First-principles data

- gas-phase reaction Ru(iPrCp)2 → Ru(iPrCp) + iPrCp: a collision-limit estimate on CCSD(T)//PBE0-D3(BJ) (remark: not checked against measurements) log10 of the upper limit to the high-pressure-limit rate constant (s⁻¹) at 200 °C -45.1, log10 of the upper limit to the high-pressure-limit rate constant (s⁻¹) at 300 °C -33.2, log10 of the upper limit to the high-pressure-limit rate constant (s⁻¹) at 400 °C -24.9
- gas-phase reaction AsH2(OSiMe3) → AsH2 + OSiMe3: a collision-limit estimate on PBE0-D3(BJ) (remark: not checked against measurements) log10 of the upper limit to the high-pressure-limit rate constant (s⁻¹) at 200 °C -17.1, log10 of the upper limit to the high-pressure-limit rate constant (s⁻¹) at 300 °C -10.9, log10 of the upper limit to the high-pressure-limit rate constant (s⁻¹) at 400 °C -6.6